Simulation summary

Crystal & Symmetry & Theory & Remark & Result \\
\hline
orthorhombic SSiTe & Ima2 & optPBE-vdW & - & orientationally averaged effective hole mass (harmonic average) 1.073 m₀; modulus of rigidity (Hill average) 5.58 GPa; Young's modulus E in the Hill approximation 14.42 GPa; highest Γ-point phonon frequency of the simulation cell 525.5 cm-1; ν_H 0.292 \\
tetragonal Ag3Cs4CuPo4 & I-42m & r²SCAN & doubtful & orientationally averaged effective hole mass (harmonic average) 0.510 m₀ \\
SrB2S4 & Cccm & PBEsol & doubtful & orientationally averaged effective hole mass (harmonic average) 0.696 m₀ \\
AsSI & P21/m & rVV10 & - & orientationally averaged effective hole mass (harmonic average) 0.628 m₀ \\
rhombohedral Ba2CuFO2 & R-3m & r²SCAN & doubtful & orientationally averaged effective hole mass (harmonic average) 5.839 m₀ \\
ScNbO4 & Cmc21 & r²SCAN & doubtful & orientationally averaged effective hole mass (harmonic average) 2.355 m₀ \\
cubic INaO6Ra2 & Fm-3m & r²SCAN & doubtful & orientationally averaged effective hole mass (harmonic average) 2.472 m₀ \\
BeHgZn3S3Te2 & Cm & r2SCAN+rVV10 & - & orientationally averaged effective hole mass (harmonic average) 0.404 m₀ \\